{"compound": "AlCInSc2", "space_group": "P4/mmm, tetragonal", "method": "vdW-DF-cx", "DOS near EF (about ±0.2 eV) [states/eV per atom]": 0.188}
{"compound": "LaSrSb2As2", "space_group": "Amm2", "method": "hybrid DFT (HSE06)", "remark": "doubtful", "DOS near EF (about ±0.2 eV) [states/eV per atom]": 0.213}
{"compound": "GaSiTi", "space_group": "Cmcm, orthorhombic", "method": "HSE12", "DOS near EF (about ±0.2 eV) [states/eV per atom]": 0.294}
{"compound": "Ni3Rh2", "space_group": "Immm, orthorhombic", "system": "(100) biaxial strain, ε∥ = -1.5%, ε⊥ = 0", "method": "HSE03", "DOS near EF (about ±0.2 eV) [states/eV per atom]": 0.415, "spin polarization around the Fermi energy [%]": -47.74, "largest single-site spin moment (m_max) [Bohr magnetons]": 1.134, "strain-induced change in total energy [meV/atom]": -11.54, "mean in-plane stress (negative in compression) [GPa]": -4.175}
{"compound": "TaMo6", "space_group": "R-3m", "method": "r2SCAN+SOC", "DOS near EF (about ±0.2 eV) [states/eV per atom]": 0.472}
{"compound": "NbTiZn2", "space_group": "P4/mmm, tetragonal", "system": "under uniaxial strain of +1% in the [100] direction", "method": "WC", "DOS near EF (about ±0.2 eV) [states/eV per atom]": 0.692, "mean magnitude of the group velocity on the Fermi surface [10⁵ m/s]": 3.740}
{"compound": "D019 InNi3", "system": "under uniaxial strain of -2.4% in the [1-100] direction", "method": "DFT-PBEsol", "DOS near EF (about ±0.2 eV) [states/eV per atom]": 1.128, "spin polarization around the Fermi energy [%]": -37.58, "largest single-site spin moment (m_max) [Bohr magnetons]": 0.191, "strain-induced change in total energy [meV/atom]": 3.889, "uniaxial stress σ (positive in tension) [GPa]": -4.100}
{"compound": "ordered Sr0.5Ca0.5F", "space_group": "R-3m, rhombohedral", "method": "DFT-PBEsol", "DOS near EF (about ±0.2 eV) [states/eV per atom]": 0.244, "GH [GPa]": 21.33, "Young's modulus E in the Hill approximation [GPa]": 55.32, "C11 [GPa]": 74.57, "C12 [GPa]": 31.41, "C13 [GPa]": 29.76}
{"compound": "dihafnium nitride", "space_group": "P-3m1, trigonal", "method": "AM05", "DOS near EF (about ±0.2 eV) [states/eV per atom]": 0.810, "mean magnitude of the group velocity on the Fermi surface [10⁵ m/s]": 3.007}
{"compound": "Ni5SbTe2", "space_group": "I4/mmm, tetragonal", "system": "under 2 GPa pressure", "method": "rVV10", "DOS near EF (about ±0.2 eV) [states/eV per atom]": 0.775}
{"compound": "Ag2BZn6", "space_group": "Fm-3m, cubic", "method": "hybrid DFT (HSE06)", "remark": "doubtful", "DOS near EF (about ±0.2 eV) [states/eV per atom]": 0.319}
{"compound": "Mg3Rh4Al", "space_group": "P4/mmm", "method": "r2SCAN+D3(BJ)-ATM+SOC", "DOS near EF (about ±0.2 eV) [states/eV per atom]": 0.397}
{"compound": "PdNO2Cl6", "space_group": "Cmmm", "system": "at 1.5 GPa", "method": "PBEsol+SOC", "DOS near EF (about ±0.2 eV) [states/eV per atom]": 0.811, "largest single-site spin moment (m_max) [Bohr magnetons]": 0.088, "maximum absolute m_orb over all atomic sites [Bohr magnetons]": 0.005}
{"compound": "C4MoTi2V", "space_group": "R3m, rhombohedral", "method": "DFT (r2SCAN)", "DOS near EF (about ±0.2 eV) [states/eV per atom]": 0.444}
{"compound": "AgCuSi", "space_group": "F-43m", "method": "SCAN+rVV10", "DOS near EF (about ±0.2 eV) [states/eV per atom]": 0.354, "mean magnitude of the group velocity on the Fermi surface [10⁵ m/s]": 11.47}
{"compound": "CuLa2Si3", "space_group": "P-6m2, hexagonal", "system": "cell parameters taken from La2AgSi3", "method": "optB88-vdW", "remark": "doubtful", "DOS near EF (about ±0.2 eV) [states/eV per atom]": 0.594}
{"compound": "La2YO3", "space_group": "P-3m1", "system": "-1.2% biaxial strain in the (0001) plane", "method": "WC", "DOS near EF (about ±0.2 eV) [states/eV per atom]": 0.477}
{"compound": "Fe7Al2", "space_group": "P-3m1", "method": "PBEsol+SOC", "DOS near EF (about ±0.2 eV) [states/eV per atom]": 0.799, "largest single-site spin moment (m_max) [Bohr magnetons]": 2.381, "maximum absolute m_orb over all atomic sites [Bohr magnetons]": 0.073}
{"compound": "MgNY3", "space_group": "Pm-3m, cubic", "method": "DFT-PBEsol", "DOS near EF (about ±0.2 eV) [states/eV per atom]": 1.068, "GH [GPa]": 50.88, "Young's modulus E in the Hill approximation [GPa]": 125.2, "C11 [GPa]": 137.4, "C12 [GPa]": 47.12, "C44 [GPa]": 55.12}
{"compound": "Hf2Ru", "space_group": "P4/mmm, tetragonal", "method": "hybrid DFT (HSE06)", "DOS near EF (about ±0.2 eV) [states/eV per atom]": 0.595}
{"compound": "MnFe2Si", "space_group": "Fm-3m", "system": "+1.6% biaxial strain in the (110) plane, other dimensions held", "method": "WC", "DOS near EF (about ±0.2 eV) [states/eV per atom]": 1.007, "mean magnitude of the group velocity on the Fermi surface [10⁵ m/s]": 1.309, "spin polarization around the Fermi energy [%]": 97.56, "largest single-site spin moment (m_max) [Bohr magnetons]": 2.381}
{"compound": "B6TaZr2", "space_group": "P6/mmm, hexagonal", "method": "MS1", "DOS near EF (about ±0.2 eV) [states/eV per atom]": 0.198}
{"compound": "Ba2Cu3P", "space_group": "Pmm2, orthorhombic", "method": "DFT (r2SCAN)", "DOS near EF (about ±0.2 eV) [states/eV per atom]": 0.413, "isotropically averaged Drude plasma energy [eV]": 3.355, "(ρλ)_avg over directions [10⁻¹⁶ Ω m²]": 22.73}
{"compound": "LaP2Pt2Sr", "space_group": "P-3m1, trigonal", "method": "rSCAN", "DOS near EF (about ±0.2 eV) [states/eV per atom]": 0.196}
{"compound": "NbTi", "space_group": "Fd-3m, cubic", "method": "DFT-PBEsol", "DOS near EF (about ±0.2 eV) [states/eV per atom]": 1.942, "mean magnitude of the group velocity on the Fermi surface [10⁵ m/s]": 3.364}
{"compound": "OZr2", "space_group": "Pnnm, orthorhombic", "method": "SCAN+rVV10", "DOS near EF (about ±0.2 eV) [states/eV per atom]": 0.416}
{"compound": "Al3CuNiPt", "space_group": "P4mm, tetragonal", "method": "DFT (LDA)", "DOS near EF (about ±0.2 eV) [states/eV per atom]": 0.306}
{"compound": "NbPt2", "space_group": "Immm", "system": "-0.8% biaxial strain in the (001) plane", "method": "hybrid DFT (HSE06)", "DOS near EF (about ±0.2 eV) [states/eV per atom]": 0.392, "mean magnitude of the group velocity on the Fermi surface [10⁵ m/s]": 8.281, "strain-induced change in total energy [meV/atom]": 3.217, "mean in-plane stress (negative in compression) [GPa]": -4.235}
{"compound": "Ta3VN2", "space_group": "P3m1", "method": "AM05", "DOS near EF (about ±0.2 eV) [states/eV per atom]": 0.448}
{"compound": "Ga4PBiSb2", "space_group": "Pmm2", "method": "rev-vdW-DF2", "DOS near EF (about ±0.2 eV) [states/eV per atom]": 0.040}
{"compound": "CaIr2Ti2", "space_group": "I4/mmm, tetragonal", "method": "optB88-vdW", "DOS near EF (about ±0.2 eV) [states/eV per atom]": 0.826}
{"compound": "Au3Pt2", "space_group": "R-3m, rhombohedral", "system": "-2% biaxial strain parallel to (0001)", "method": "hybrid DFT (HSE06)", "DOS near EF (about ±0.2 eV) [states/eV per atom]": 0.335, "strain-induced change in total energy [meV/atom]": 14.71, "mean in-plane stress (negative in compression) [GPa]": -7.133}